DFT results

formula  symmetry  case  method  remark  substitution energy [eV]
ThCr2Si2-type GdIr2Si2  -  Zn(Si), on 1 of 10 sublattice sites  PET-OMat-S (machine-learned potential)  not the ground state  1.36
Ag4SiO4  P42/n  In(Si), on 1 of 4 sublattice sites  GGA-PBEsol  -  5.44
Nb3TiC2Sn2  P3m1  As substituting for Sn (next to 6 Nb and 6 Sn), 1 in 8  MS-B86bl  doubtful: it includes the strain energy of another functional's geometry  -0.19
Nb2IrPdSi2  Pmc21  Ge substituting for Si (site 1 of 2), 1 in 8  HSE06 hybrid DFT  -  0.81
Fe6B2Si  Immm  Os(Fe) (10-fold site), on 1 of 24 sublattice sites  MACE-MPA-0 (machine-learned potential)  -  0.59
Sc4N2Se3  C2/m  As(N), on 1 of 6 sublattice sites  r2SCAN meta-GGA  -  2.42
NbNiB  P-62m  Hf substituting for Nb, 1 in 9  GGA-PBEsol  -  -0.22
FeCo8Ni  Pm  Al(Fe), on 1 of 4 sublattice sites  PET-OMat-S (machine-learned potential)  -  -0.91
LaV2Si2C  P4/mmm  Ge(Si), on 1 of 8 sublattice sites  r2SCAN meta-GGA  -  0.04
Pt5SSe5Te4  P3m1  Br(Se) (site 2 of 5), on 1 of 15 sublattice sites  MACE-MPA-0 (machine-learned potential)  doubtful: it includes the strain energy of another functional's geometry  0.42
Ti5TaAl6  Cmmm  Zr(Ti) (next to 8 Al, 1 Ta and 3 Ti), on 1 of 15 sublattice sites  HSE06 hybrid DFT  -  0.10
Hf6CN5  R-3  As(N) (site 1 of 3), on 1 of 20 sublattice sites  HSE06 hybrid DFT  doubtful: it includes the strain energy of another functional's geometry  4.56
triclinic CaGe2O5  -  Ta(Ca), on 1 of 4 sublattice sites  r²SCAN+D3(BJ)  -  5.30
cubic double perovskite Sr2AlNbO6  -  Ir(Al), on 1 of 4 sublattice sites  vdW-DF-cx  doubtful: it includes the strain energy of another functional's geometry  6.64
WPt3  P63/mmc  Nb(W), on 1 of 6 sublattice sites  SevenNet-l3i5 (machine-learned potential)  -  -1.35
chalcopyrite AgGaS2  I-42d  B(Ga), on 1 of 8 sublattice sites  r2SCAN meta-GGA  -  1.42